Simulation summary

crystal	symmetry	case	theory	remark	net spin on all the Al atoms [electrons]	net spin on all the N atoms [electrons]	net spin on all the O atoms [electrons]
θ-Al₂O₃	No. 12	N_O–N_O center, charge state +1, S = 1/2, on two O sites coordinated by 3 and 3 Al at average distances of 1.79 and 1.79 Å respectively, approximately C_2h symmetry	DD-PBE0 on HSE06 geometries	this charge is never the stable one	0.12	0.81	0.08